Calculated properties

With rev-vdW-DF2 on r2SCAN+rVV10 geometries, we obtain for single calcium adatom on suspended monolayer TiS2 (1T polytype) without defects (remark: the same calculation in r2SCAN+rVV10 missed its lab check) an E_sheet + E_free atom − E_sheet+atom at the most stable site of 4.60 eV and an energy at the penetration transition state, referenced to the free atom of -0.34 eV.
With HSE06+rVV10 on r2SCAN+rVV10 geometries, we obtain for one Al atom on free-standing monolayer 1H-WSe2 with two neighbouring Se vacancies in the upper face (remark: the same calculation in r2SCAN+rVV10 missed its lab check) an E_sheet + E_free atom − E_sheet+atom at the most stable site of 3.19 eV, an energy at the penetration transition state, referenced to the free atom of -0.03 eV, an energy of the most strongly bound site measured from the adatom state on the pristine sheet of -2.15 eV and an energy of the penetration transition state referenced to the adatom on the pristine sheet of 1.01 eV.
Calculations on one Ag atom on free-standing monolayer 1H-WS2 with two neighbouring S vacancies in the upper face with r2SCAN+rVV10 (remark: this method missed its lab check) yield an E_sheet + E_free atom − E_sheet+atom at the most stable site of 2.45 eV, an energy at the penetration transition state, referenced to the free atom of 3.58 eV, an energy relative to bulk Ag at its deepest site of 0.72 eV, an ETS for penetration vs. bulk Ag of 6.75 eV, an energy of the most strongly bound site measured from the adatom state on the pristine sheet of -1.74 eV and an energy of the penetration transition state referenced to the adatom on the pristine sheet of 4.29 eV.
Calculations on Y adatom on free-standing 1H-MoSe2 monolayer with a Mo monovacancy with r2SCAN+rVV10 (remark: this method missed its lab check) yield an E_sheet + E_free atom − E_sheet+atom at the most stable site of 10.31 eV, an energy at the penetration transition state, referenced to the free atom of -6.25 eV, an energy relative to bulk Y at its deepest site of -5.97 eV, an ETS for penetration vs. bulk Y of -1.91 eV, an energy of the most strongly bound site measured from the adatom state on the pristine sheet of -8.15 eV and an energy of the penetration transition state referenced to the adatom on the pristine sheet of -4.09 eV.
With RPBE on r2SCAN+rVV10 geometries, we obtain for a single K atom on free-standing graphene with an O-doped divacancy (4 rim C atoms replaced by O) (remark: the same calculation in r2SCAN+rVV10 missed its lab check) an E_sheet + E_free atom − E_sheet+atom at the most stable site of 1.22 eV, an energy at the penetration transition state, referenced to the free atom of 2.21 eV, an energy of the most strongly bound site measured from the adatom state on the pristine sheet of -0.34 eV and an energy of the penetration transition state referenced to the adatom on the pristine sheet of 3.09 eV.
Calculations on single tungsten adatom on suspended monolayer PtSe2 (1T polytype) without defects with RPBE on r2SCAN+rVV10 geometries (remark: the same calculation in r2SCAN+rVV10 missed its lab check; may not be converged) yield an E_sheet + E_free atom − E_sheet+atom at the most stable site of 5.04 eV and an energy at the penetration transition state, referenced to the free atom of -4.04 eV.
Calculations on the B-O interstitial pair in Cu (space group Fm-3m) (108-site supercell) with r²SCAN (remark: not checked against measurements; the lone B has another site of nearly the same energy) yield a binding energy of the lowest-energy configuration found (positive = attractive) of 0.213 eV.
Calculations on one Zn atom on free-standing graphene with a single C vacancy whose 3 rim atoms are replaced by N with HSE06+rVV10 on r2SCAN+rVV10 geometries (remark: the same calculation in r2SCAN+rVV10 missed its lab check) yield an E_sheet + E_free atom − E_sheet+atom at the most stable site of 2.04 eV, an energy at the penetration transition state, referenced to the free atom of -0.93 eV, an energy of the most strongly bound site measured from the adatom state on the pristine sheet of -1.89 eV and an energy of the penetration transition state referenced to the adatom on the pristine sheet of -0.78 eV.
With r2SCAN+rVV10, we obtain for one Ru atom on free-standing graphene with a divacancy (remark: this method missed its lab check) an E_sheet + E_free atom − E_sheet+atom at the most stable site of 7.76 eV, an energy at the penetration transition state, referenced to the free atom of -6.35 eV, an energy relative to bulk Ru at its deepest site of -1.09 eV, an ETS for penetration vs. bulk Ru of 0.32 eV, an energy of the most strongly bound site measured from the adatom state on the pristine sheet of -6.32 eV and an energy of the penetration transition state referenced to the adatom on the pristine sheet of -4.92 eV.
With HSE06+rVV10 on r2SCAN+rVV10 geometries, we obtain for a single Cr adatom on suspended single-layer 1H-MoS2 in which one vertical S pair is replaced by O (remark: the same calculation in r2SCAN+rVV10 missed its lab check) an E_sheet + E_free atom − E_sheet+atom at the most stable site of 1.44 eV and an energy of the most strongly bound site measured from the adatom state on the pristine sheet of -0.23 eV.
Calculations on an isolated Bi atom on suspended single-layer h-BN containing a hexavacancy (one hexagonal ring removed) with r2SCAN+rVV10 (remark: this method missed its lab check) yield an E_sheet + E_free atom − E_sheet+atom at the most stable site of 4.55 eV, an energy relative to bulk Bi at its deepest site of -2.00 eV and an energy of the most strongly bound site measured from the adatom state on the pristine sheet of -4.37 eV.
Calculations on one Sn atom on suspended single-layer 1H-MoTe2 with one O substituting for Te on the upper side with RPBE on r2SCAN+rVV10 geometries (remark: the same calculation in r2SCAN+rVV10 missed its lab check) yield an E_sheet + E_free atom − E_sheet+atom at the most stable site of 0.72 eV, an energy at the penetration transition state, referenced to the free atom of 1.06 eV, an energy of the most strongly bound site measured from the adatom state on the pristine sheet of -0.02 eV and an energy of the penetration transition state referenced to the adatom on the pristine sheet of 1.75 eV.